compound	space group	case	functional	remark	result
(100)-oriented Ag1 Au2 Mn1 surface	I-4m2	8.0 Å thick film	HSEsol	doubtful: it includes the strain energy of another functional's geometry	surface energy σ 1.30 J/m^2
Cu1 Ir1 O5 Sr1	C2/c	-	HSE06	doubtful	calculated band-gap energy 0.60 eV